We ran DFT-PBEsol on MoFe3Al6Si2 [P4/nmm] (remark: the magnetic order is undecided) and found that its maximum on-site magnetic moment is 0.19 μ_B, its μ_0M is 0.01 T, its absolute spin polarisation at the Fermi level is 64 % and its lowest energy among non-FM spin configurations, referenced to FM is 0.0 meV per magnetic atom.
When Fe1 H1 Mn1 O3 [#36] is calculated with r2SCAN+U+rVV10, the D_calc is 4.63 g/cc and the energy relative to the most stable decomposition products is 63 meV per atom.
We ran DFT-r2SCAN on Ga1 Hf3 N5 [#12] (remark: the magnetic order is undecided) and found that its maximum on-site magnetic moment is 0.18 μ_B, its μ_0M is 0.02 T, its absolute spin polarisation at the Fermi level is 63 % and its lowest energy among non-FM spin configurations, referenced to FM is 0.0 meV per magnetic atom.
When Fe4Co4Si3 [I-4m2] is calculated with DFT-r2SCAN, the net magnetic moment μ is 1.3 μB per atom.
When Fe2 Mo1 O6 [#14] is calculated with r2SCAN+U, the spin-spiral stabilization energy relative to the most stable collinear configuration is 1.0 meV per magnetic atom.
When Ag1 Al1 O6 Ti2 [#6] is calculated with DFT-r2SCAN, the ΔH_f is -2.8 eV per atom.
We ran DFT-r2SCAN on C1 In2 [#28] and found that its volume is 21 Å3/atom.
When Li14 Sn1 Zn1 [#123] is calculated with DFT-r2SCAN, the D_calc is 1.56 g/cc, the energy relative to the most stable decomposition products is 32 meV per atom, the cohesion energy is 1.79 eV per atom and the density of states at the Fermi level is 0.40 per eV per atom.
We ran DFT-r2SCAN on Zn3GaN3 [P21/c] and found that its volume is 12 Å3/atom.
When Ac1 Li2 O6 V2 [#139] is calculated with DFT-r2SCAN, the D_calc is 5.49 g/cc, the energy relative to the most stable decomposition products is 221 meV per atom, the cohesion energy is 5.68 eV per atom and the density of states at the Fermi level is 0.10 per eV per atom.
When Co3 Hf1 Mn1 Mo1 Zn2 [#25] is calculated with DFT-r2SCAN, the D_calc is 9.87 g/cc, the cohesion energy is 4.12 eV per atom and the density of states at the Fermi level is 0.414 per eV per atom.
As measured, Na3BiO4 (P2/c) has a formation enthalpy of -288 kcal/mol, or -1.56 eV/atom (298 K). We ran DFT-r2SCAN on Na3BiO4 [P2/c] and found that its ΔH_f is -1.5 eV per atom.